Calculated properties

Formula	Symmetry	System	Functional	Remark	ΔE_sub [eV]
YNiAl5	No. 123	Hf(Y) center, sublattice concentration 1/4	DFT-PBEsol	-	0.28
monoclinic Ba2BiTaO6	-	Lu(Ba) center, sublattice concentration 1/6	optB88-vdW	doubtful: it includes the strain energy of another functional's geometry	1.00
RuPtNi2Al4	No. 123	Cu(Ni) center (site 1 of 2), sublattice concentration 1/8	DFT-PBEsol	-	0.81
MnAl	Pm-3m	Co substituting for Al, 1 in 16	PET-OMat-S (machine-learned potential)	-	0.59
Y2BiO2	No. 139	S(O) center, sublattice concentration 1/10	DFT-PBEsol	-	4.86
WRh3	No. 194	Na(W) center, sublattice concentration 1/6	DFT-r2SCAN	-	1.80
Mn6CoPt	No. 123	Fe(Co) center, sublattice concentration 1/4	DFT-PBEsol	doubtful	0.23
Sr2MgAu3Al4	No. 21	Si(Al) center (site 1 of 3), sublattice concentration 1/12	DFT-r2SCAN	-	0.48
La5SnTe4	No. 87	Y(La) center (next to 1 Sn and 5 Te), sublattice concentration 1/15	DFT-HSE06	-	0.52
MgGeP2	I-42d	Cu substituting for Mg, 1 in 10	mBEEF	doubtful: it includes the strain energy of another functional's geometry	2.00
Ni2AuSn	No. 139	In(Sn) center, sublattice concentration 1/8	DFT-r2SCAN	doubtful	-0.33
Nb2O5	No. 2	Ge(Nb) center, sublattice concentration 1/8	SOGGA11	doubtful: it includes the strain energy of another functional's geometry	6.51